Computed values

GaP (R-3m), neutral Ga interstitial, 28-atom cell, Ga-rich by PET-MAD-S 1.6+D3(BJ) (machine-learned potential) -> defect formation enthalpy ΔH_f 2.9 eV
Al1 As1 In1 P1(11-20) surface (No. 160), 10.1 Å thick by DFT-PBE (remark: doubtful: it includes the strain energy of another functional's geometry) -> γ_surf 0.5 J m⁻²
Bi1 S1 Sb1 Te2 (No. 160), 2D sheet, number of layers: 1 by PBE+D3(BJ) (remark: doubtful) -> ionisation energy 4.9 eV
As3 Ga2 In4 P3 (No. 8) by PBE+rVV10L (remark: doubtful: the gap is so narrow that the bands may be inverted) -> electron effective mass m* 0.03 m₀
Mo1 Te4 W1 (No. 11), neutral molybdenum vacancy, 24-atom simulation cell by DFT-r2SCAN -> average DOS within approximately ±0.4 eV of the Fermi level 0.398 states/eV per atom
Ag1 Al2 Ni1 Ru1 (No. 107) by DFT-PBEsol (remark: without LO-TO splitting) -> top zone-centre optical mode 335 1/cm
WMo2, (110) film, about 9 Å thick, with Re for the outermost Mo by r2SCAN+SOC -> average DOS within approximately ±0.2 eV of the Fermi level 0.836 states/eV per atom
Ge3 N8 Si3 (No. 6), aluminum substitutional on germanium (site 2 of 3), 1 of 6 replaced by revPBE -> calculated maximum bandgap in the neighbourhood of the Fermi energy 3.166 eV, calculated ε(lowest unoccupied) − ε(highest occupied) 0.000 eV
beta-trisilicon tetranitride(0001) surface, 4.4 Å thick by DFT-PBE -> ionisation energy 5.8 eV
As1 In5 P4(100) surface (No. 44), 4.2 Å thick by RPBE -> ionisation energy 5.1 eV
stannite-type copper zinc tin selenide, platinum substitutional on copper, x_Pt = 25% by mBJ -> calculated maximum bandgap in the neighbourhood of the Fermi energy 0.719 eV, calculated ε(lowest unoccupied) − ε(highest occupied) 0.000 eV; vs lab value: undoped Cu2ZnSnSe4 (tetragonal, I-4): band gap = 1.0 eV
Hf1 Ir1 Si2(100) surface (No. 31), 6.1 Å thick by DFT-PBE -> average DOS within approximately ±0.2 eV of the Fermi level 0.546 states/eV per atom